DFT results

DFT-HSE06 predicts that an O vacancy near the interface of SiO2 on the polar faces of 4H-SiC (3.1 Å into the amorphous SiO2 from interface 1, the Si face, (0001), of 4H-SiC against SiO2, at a site bonded to 2 Si) (remark: one site in one model; a metastable level; this method missed its lab check) has an ε(+1/0) − E_VBM, a-SiO2 of 2.41 eV and a depth of the (+1/0) defect level below the conduction band edge of amorphous SiO2 of 5.07 eV.

DFT-HSE06 gives a missing oxygen atom near the interface of o-Hf0.5Zr0.5O2(100) on a-SiO2 (0.7 Å into the orthorhombic Hf0.5Zr0.5O2 from interface 1, at a site bonded to 1 Hf + 1 Zr) (remark: one site in one model; this method missed its lab check) an ε(+1/0) − E_VBM, a-SiO2 of 5.45 eV and a depth of the (+1/0) defect level below the conduction band edge of amorphous SiO2 of 2.02 eV.

DFT-HSE06 predicts that vacant O site near the junction of SiO2 with the (110) surface of Si (0.2 Å into the amorphous SiO2 from interface 1, at a site bonded to 2 Si) (remark: one site in one model; one charge is only metastable; not converged with the cell's size; this method missed its lab check) has an ε(+2/0) − E_VBM, a-SiO2 of 2.68 eV and a depth of the (+2/0) defect level below the conduction band edge of amorphous SiO2 of 4.79 eV.

DFT-HSE06 gives a single germanium vacancy near the boundary between SiO2 and (001) Si0.75Ge0.25 pseudomorphically strained to silicon (7.7 Å into the Si0.75Ge0.25 from interface 1, at a site bonded to 1 Ge + 3 Si) (remark: one site in one model; not converged with the cell's size; this method missed its lab check) an ε(-1/-2) − E_VBM, a-SiO2 of 4.36 eV and a depth of the (-1/-2) defect level below the conduction band edge of amorphous SiO2 of 3.11 eV.

DFT-HSE06 gives H_i near the m-HfO2(001)/a-SiO2 interface (0.6 Å into the monoclinic HfO2 from interface 2, bonded to 1 O at charge +2, bonded to 1 Hf + 1 Si at charge -1) (remark: one site in one model; a metastable level; a lower state of another sort isn't counted; the H stays a proton, with its electrons on the stack's own atoms; its depth differs with its charge; this method missed its lab check) an ε(0/-1) − E_VBM, a-SiO2 of 3.86 eV and a depth of the (0/-1) defect level below the conduction band edge of amorphous SiO2 of 3.61 eV.